CuMg4S5 (Immm) | GGA-PBEsol | density of states within about 0.2 eV of the Fermi level: 0.370 states/eV per atom
TaNiGa (P-62m) | GGA-PBEsol | density of states within about 0.2 eV of the Fermi level: 0.474 states/eV per atom
U3Si2C2 (I4/mmm) | HSE06 | density of states within about 0.2 eV of the Fermi level: 0.333 states/eV per atom | spin polarisation near the Fermi level: 30.28 % | largest spin moment on one atom: 1.726 μB
Cu2YMg (P6_3/mmc) | LAK | density of states within about 0.2 eV of the Fermi level: 0.696 states/eV per atom
URuGa (P-62m) | mBEEF | density of states within about 0.2 eV of the Fermi level: 1.621 states/eV per atom | spin polarisation near the Fermi level: 52.73 % | largest spin moment on one atom: 1.917 μB
In5N3As2 (I4/mmm), pressurized to 3 GPa | r²SCAN (remark: doubtful: the k-mesh, or the interpolation on it, may be too coarse) | density of states within about 0.2 eV of the Fermi level: 0.349 states/eV per atom
Nb3Si2 (P4/mbm) | SCAN | density of states within about 0.2 eV of the Fermi level: 0.622 states/eV per atom
rocksalt HgO (Fm-3m) | MS2 | density of states within about 0.2 eV of the Fermi level: 0.390 states/eV per atom | mean Fermi velocity: 3.173 10⁵ m/s
Ti3NbC2N2 (R3m) | GGA-PBEsol | density of states within about 0.2 eV of the Fermi level: 0.357 states/eV per atom
In5CuPd4 (P3m1), -1% isotropic strain within the (0001) plane | mBEEF | density of states within about 0.2 eV of the Fermi level: 0.414 states/eV per atom
CoPtPdNi5 (P4/mmm), +1% uniaxial strain along [110], other dimensions held | r²SCAN | density of states within about 0.2 eV of the Fermi level: 0.986 states/eV per atom | spin polarisation near the Fermi level: -68.13 % | largest spin moment on one atom: 2.089 μB
θ-CuAl2 (I4/mcm), +2.4% isotropic strain within the (100) plane | GGA-PBEsol | density of states within about 0.2 eV of the Fermi level: 0.347 states/eV per atom | energy relative to the unstrained cell: 9.547 meV/atom | mean in-plane stress, positive in tension: 4.032 GPa
Cu4CoNb (F-43m) | BLYP | density of states within about 0.2 eV of the Fermi level: 0.414 states/eV per atom
CoLa2MgO6 (R-3), +1.6% strain along the [0001] axis, no transverse cell relaxation | GGA-PBEsol | density of states within about 0.2 eV of the Fermi level: 0.560 states/eV per atom | spin polarisation near the Fermi level: -99.93 % | largest spin moment on one atom: 0.737 μB | energy relative to the unstrained cell: 2.538 meV/atom | uniaxial stress, positive in tension: 4.505 GPa
Ni5Pt2Fe2Mn (P4mm), under uniaxial strain of -3.6% in the [001] direction | GGA-PBEsol | density of states within about 0.2 eV of the Fermi level: 1.311 states/eV per atom | spin polarisation near the Fermi level: -39.90 % | largest spin moment on one atom: 3.300 μB | energy relative to the unstrained cell: 4.953 meV/atom | uniaxial stress, positive in tension: -3.029 GPa
L12 PtFe3, FM configuration | r²SCAN | density of states within about 0.2 eV of the Fermi level: 0.932 states/eV per atom | mean Fermi velocity: 2.930 10⁵ m/s | spin polarisation near the Fermi level: -80.06 % | largest spin moment on one atom: 3.052 μB; vs experimental value: PtFe3 (Cu3Au type, Pm-3m): ordered moment 2.7 μB (for Fe, 4.2 K, atomically ordered)